First-principles data

r2SCAN meta-GGA predicts that a Ga atom (bonded to 5 O; 3.26 Å from the defect) at an O vacancy holding one H (charge -1; as H on metal; the missing O was bonded to 3 Ga; nearest metals Ga at 1.7 Å, Ga at 1.9 Å, Ga at 2.3 Å, Ga at 3.4 Å and Ga at 3.6 Å) in amorphous Ga2O3 (a-Ga2O3) (remark: not checked against measurements; a learned potential made the glass; metals trap two of the electrons, and in HSE06 such forms are almost never as stable as charge +1; without the cell's charged background, about 0.2 eV higher per unit of positive charge; with the core hole its sign may differ) has a ΔE_B(Ga 1s, initial state) with respect to the pristine-film Ga average of 0.17 eV and an initial-state Ga 1s core-level binding energy shift relative to the same atom in the defect-free structure of -0.13 eV.

r²SCAN+rVV10 predicts that a 4-atom W cluster on TiN(111) terminated by a complete O layer at the positions of the next N layer (lowest-energy structure found, unreacted with the surface) (remark: this method missed its lab check; rests on an intact structure that is metastable against reacting with the surface; an idealized termination) has an adatom detachment energy (one atom, final state an isolated adatom) of 2.30 eV and a dissociation energy into adsorbed 2-atom and 2-atom clusters of 3.49 eV.